First-principles data

SrMg2F6 (P-31m), (11-20) face, slab thickness = 5.2 Å by LDA -> calculated smallest valence-to-conduction band gap at the same k-point 6.420 eV
LiNbO3-type ZnGeO3 (R3c), Ga substituting for Ge, 1 in 8 by HSE06 (remark: doubtful: the run may have ended in a false, metastable or unconverged electronic or spin state) -> calculated maximum gap around the Fermi energy 3.688 eV